Calculated properties

CsCdSb in #129 by PBEsol -> lowest q = 0 optical phonon frequency ν_opt (minus sign if imaginary) 26.78 cm⁻¹
Al2NP in #26 by LDA -> reciprocal of the direction-averaged inverse hole effective mass 0.439 m0
LiBeAs in #187 by r²SCAN -> density of states N(E) averaged over approximately EF ± 0.2 eV 0.172 states/eV per atom, average Fermi velocity 13.00 10⁵ m/s
AgAlCl4 (silver tetrachloroaluminate) in #82 by SG4 -> lowest q = 0 optical phonon frequency ν_opt (minus sign if imaginary) 28.82 cm⁻¹, average ε∞ 2.576, polarization-averaged long-wavelength refractive index 1.605, birefringence (ne − no) 0.019
Be3Hg2ZnS6 in P3m1 by HSE06 -> heat of formation -0.68 eV per atom
NaBVO4 in I-4 by TPSS -> largest on-site spin moment 0.915 μ_B
Ga3AlP2As2 in #42 by r2SCAN+D3(BJ) -> calculated band gap Eg 1.54 eV
Ti4TaC4 in I4/m by GFN1-xTB (tight binding) -> lowest q = 0 optical phonon frequency ν_opt (minus sign if imaginary) 127.1 cm⁻¹
Ga2AsSb in R-3m by LDA -> heat of formation -0.01 eV per atom
MgB2GeO6 in #148 by SevenNet-0 (machine-learned potential) -> heat of formation -2.31 eV per atom
Zr2SiN in #166 by LDA -> lowest q = 0 optical phonon frequency ν_opt (minus sign if imaginary) 140.9 cm⁻¹
TlPbTeCl in R3m by r²SCAN -> reciprocal of the direction-averaged inverse hole effective mass 0.398 m0